DFT results

rev-vdW-DF2 predicts that SiHCl<sub>2</sub> adsorbed on the Cl-precovered (8.0 nm⁻²), Si-terminated (112) surface of tetragonal WSi<sub>2</sub> (cell cross-section 1.24 nm^2) (remark: the surface itself rearranges; the layer rearranges into a lower form than its reference; the layer has a lower arrangement that the search missed; may include a further rebuilding of the surface) has a shortest bond from adsorbate Si to surface Si of 2.42 Å, a max. Cl-Si bond length (adsorbate) of 2.08 Å and an adsorbate Si–H bond length of 1.48 Å.